DFT results

| compound | space group | system | functional | remark | result |
|---|---|---|---|---|---|
| isolated neutral Cu–Os diatomic system | - | energies in the center-of-mass system, collision at zero impact parameter, lowest state found | scalar-relativistic CCSD(T) | not checked against measurements; lacks spin-orbit coupling, which matters here; less sure, as one determinant describes the pair poorly | distance of closest approach at 3 eV 1.765 Å; distance of closest approach at 10 eV 1.570 Å |
| wurtzite AlN with 25% Mg and 25% Zr on the cation sublattice | - | zero stress, single Al₂₄Mg₁₂Zr₁₂N₄₈ SQS, lowest-energy unconstrained switching path found, 48 f.u. reversed | r²SCAN+rVV10 | not checked against measurements | barrier height for polarization switching 38.3 meV per formula unit |
| gas-phase reaction Zn(NiPr2)2 → Zn(NHiPr)(NiPr2) + propene | - | - | PBE0-D3(BJ) | not checked against measurements | ΔH^‡(298 K), single step 249.9 kJ mol⁻¹; one-step entropy change on activation at 298 K and 1 bar 5 J/(mol K) |
| amorphous In-Ga-Zn oxide (In:Ga:Zn = 3:1:2) | - | Zn atom (bonded to 4 O; 2.73 Å from the defect) at interstitial H (charge +1; as a hydroxyl; nearest metals Ga at 2.4 Å, In at 2.6 Å, In at 2.6 Å, Zn at 2.7 Å and In at 2.8 Å) | r2SCAN | such values missed their lab check; a learned potential made the glass | C_Q(⁶⁷Zn) 21.0 MHz; EFG asymmetry parameter η 0.89 |
| gaseous Rh(OH)2⁺ | - | singlet, cation of: dihydroxorhodium | B2GP-PLYP-D3(BJ)//ωB97X-D3(BJ) | a ground state's spin is unsure | E_el(S = 1) − E_el(S = 0) 0.16 eV; singlet → quintet electronic energy change ΔE 0.34 eV |
| wurtzite AlN with Er on 16.7% of the cation sites | - | stress-free, one quasi-random Al40Er8N48 cell | r²SCAN+rVV10 | - | density 4.706 g/cc; effective polar phonon frequency (⊥ c) 611 cm⁻¹; effective polar phonon frequency parallel to c 530 cm⁻¹ |
| ScCl₂(CO) + Cl⁻ channel of DEA to gaseous ScCl₃(CO) | - | - | B2GP-PLYP-D3(BJ)//ωB97X-D3(BJ) | not checked against measurements | 0 K thermochemical limit for the reaction 1.42 eV |
| a-InGaZnO₄ (low density, 4.75 g/cc) | - | O atom (of a hydroxyl; neighbours Ga at 1.88 Å (which has 4 O), In at 2.14 Å (5 O); H at 1.002 Å; 1.0 Å from the defect) at interstitial H (charge -1; as a hydroxyl; nearest metals Ga at 2.4 Å, Zn at 2.7 Å, In at 2.7 Å, In at 2.9 Å and Ga at 2.9 Å) | r²SCAN ΔSCF | a learned potential made the glass; it may ionize in a larger cell; metals trap two of the electrons, and in HSE06 such forms are almost never as stable as charge +1; without the cell's charged background, about 0.2 eV higher per unit of positive charge | XPS chemical shift ΔE_b of the O 1s level relative to its mean in the defect-free film 0.67 eV |
| the reaction CHC(O)CHC(C)O* → CC(O)CHC(C)O* + H* on Rh(211) | - | - | rev-vdW-DF2 | not checked against measurements | surface reaction energy ΔE, each adsorbate in its own cell -0.59 eV |
| gaseous GeH3N(CH3)2 | - | - | ωB97X-D3(BJ) | - | magnitude of the dipole moment 0.60 D |
| bare Ru(0001) | - | reaction Si(nPr)Cl3 → SiC3H7* + Cl* + Cl* + Cl* (Si(nPr)Cl3 = trichloro(propyl)silane), 1.01 nm² cell | rev-vdW-DF2//r²SCAN+rVV10 | not checked against measurements | reaction energy before product desorption, relative to the separated reactants, with the surface annealed -4.14 eV |
| bare (0001) face of cobalt | - | MoO2Cl2 adsorbed on a full inhibitor layer of 3-hexyne (bound by hexyne → C6H9* + ½ H2; 3.4 per nm²), less one molecule per cell,, slab cell with a surface area of 1.47 nm² | transition-state theory on optB88-vdW//r²SCAN+rVV10 | not checked against measurements; the reference layer relaxed to a lower form; with estimated vibrations | Arrhenius activation energy for molecular desorption (400 °C) 2.28 eV; log10 of the molecular desorption rate constant in s⁻¹ at 250 °C -4.7; log10 of the molecular desorption rate constant in s⁻¹ at 400 °C 0.2; log10 of the molecular desorption rate constant in s⁻¹ at 550 °C 3.3 |
| sapphire (Al₂O₃) | - | C in an interstitial position, charge +1, spin 1/2, about C1 symmetry, nucleus: Al with 6 O at 1.84 to 2.03 Å, 2.5 Å from the atom with the most spin | DD-PBE0 on HSE06 geometries | this charge is never the stable one; the isotropic part lacks core polarization | ²⁷Al isotropic hyperfine coupling constant 16.8 MHz; ²⁷Al anisotropic hyperfine constant b (A∥ = a + 2b) 1.41 MHz |
| reaction AlH2(N(CH3)3)* → AlH2* + N(CH3)3* on Al-terminated γ-TiAl(110) | - | - | optB88-vdW//rev-vdW-DF2 | this method puts whole depositions too far uphill | surface reaction energy ΔE, each adsorbate in its own cell 0.05 eV |
| cubic BP | - | Si in an interstitial position, zero net charge | HSE06 | from a small supercell, whose images affect the defect strongly | Si–P distance to the 2nd nearest P atom 2.33 Å; k_stretch(Si–P) for the 2nd closest P atom to Si 7.1 eV/Å²; interatomic distance r(Si–P) to the 3rd through 4th closest P atoms 2.46 Å; Si–P stretching force constant for the 3rd to 4th nearest P atoms 3.0 eV/Å² |
| cubic Nb | Im3̄m | freestanding 1.52-nm-diameter nanowire oriented along the [100] direction, 33 atoms per period | PBEsol on rescaled r²SCAN geometries | functionals differ widely on its moments; its moments gain little, and may vanish with more k-points | g(E_F), electronic density of states per atom at the Fermi level 1.40 states/(eV atom) |
| 2H-WSe2 (P63/mmc) with P on 6.25% of the Se sites (2.0×10²¹ cm⁻³) | - | bulk layered crystal, periodic array of neutral dopants, at the undoped r2SCAN+rVV10 lattice, no spin-orbit coupling | LAK on r²SCAN+rVV10 geometries | not checked against measurements | theoretical E_g (undoped host) 1.201 eV |
| NbCl₅ adsorbed on the α-cristobalite SiO₂ (101) surface (4.9 single silanols nm⁻²) | - | intact molecule, surface coverage 0.61 nm^-2 | ωB97M-V//r²SCAN+rVV10 | the same calculation in r2SCAN+rVV10 missed its lab check | adsorption energy (negative if bound) -1.11 eV |
| Me-amd/NiSi(111) (Ni/Si-terminated) | - | 1.54 nm² cell, Me-amd: N,N'-dimethylacetamidinate | rev-vdW-DF2 | - | work function at a coverage of 0.6 per nm² 3.83 eV; layer-averaged Bader charge of the adsorbates at a surface density of 0.6 nm⁻² -0.87 e; work function at a coverage of 1.3 per nm² 3.46 eV; layer-averaged Bader charge of the adsorbates at a surface density of 1.3 nm⁻² -1.44 e; work function at a coverage of 1.9 per nm² 3.22 eV; layer-averaged Bader charge of the adsorbates at a surface density of 1.9 nm⁻² -1.64 e |
| a-In–Ga–Zn–O with cation ratio In:Ga:Zn = 4:2:3 | - | Zn atom (neighbours O at 1.91, 1.96, 1.99 and 2.02 Å; nearest metal Zn at 3.07 Å; 2.67 Å from the defect) at interstitial H (charge +1; as a hydroxyl; nearest metals Zn at 2.5 Å, Zn at 2.7 Å, Zn at 2.8 Å, In at 2.9 Å and Ga at 3.6 Å) | r²SCAN ΔSCF | not checked against measurements; a learned potential made the glass; without the cell's charged background, about 0.2 eV higher per unit of positive charge | XPS chemical shift ΔE_b of the Zn 2p level relative to its mean in the defect-free film 0.41 eV |
| aqueous [Ge(C3H4O3)(OH)2(H2O)] | - | trigonal bipyramidal, singlet, ligand bound by 1 alcohol O and 1 carboxyl O; ligand, in any protonation state: L-lactate | ωB97M-V/SMD//B3LYP-D4 with no outer waters | - | Wiberg bond order from Ge to the ligand's alcohol O 0.71; Wiberg index of the germanium–carboxyl oxygen bond 0.51; lowest Ge–hydroxide bond order (Wiberg) 0.76; maximum Ge–OH Wiberg bond index 0.77; WBI for the Ge–O_water bond 0.34 |
| β-Ga2O3 | C2/m | Au on Ga's site, in its lowest form at each charge | r2SCAN | not checked against measurements | relaxation volume in charge state +1 with the Fermi level at the valence band maximum 6.2 Å^3; relaxation volume (charge state +1, electron reservoir at the CBM) 13.4 Å^3 |
| HF attack on a Si(OSiH₃)F₂-OSiH₃ cluster representing SiO₂ with Si–O bond rupture in aqueous medium | - | 4 extra explicit H2O, [etchant] = 1 M, associative pathway | LC-ωPBE-D3(BJ)/SMD//B3LYP-D4 | this method missed its lab check | Gibbs free energy of the reactant complex relative to the separated reactants at 25 °C 29.7 kJ mol⁻¹; first transition-state free energy referenced to the reactants at infinite separation (silicon–fluorine bond formation, 25 °C) 39.4 kJ mol⁻¹; ΔG of the first intermediate (adduct) vs. separated reactants at 25 °C 18.1 kJ mol⁻¹; free energy of the second transition state (formation of the Si–O bond) relative to the isolated reactants at 25 °C 48.2 kJ mol⁻¹; G(INT2, adduct) − G(separated reactants) at 25 °C 42.3 kJ mol⁻¹; G(INT3, adduct) − G(separated reactants) at 25 °C 30.8 kJ mol⁻¹ |
| the reaction Mo(CH3NCH2)* → Mo* + CH3NCH2* on Mo(321) | - | - | rev-vdW-DF2 | an earlier saddle may be higher | d_TS(Mo-C), breaking bond 3.19 Å; magnitude of the TS imaginary frequency with the slab atoms held fixed 109 cm⁻¹; net charge on the adsorbate at the saddle point (Bader partitioning) -0.93 e; ZPE correction to the forward barrier -0.04 eV |